crystal  space group  method  resistivity times mean free path along worst axis [×10⁻¹⁶ Ω m²]
Ca$_{3}$RhGa$_{3}$Ge$_{2}$  No. 189  r²SCAN  18.3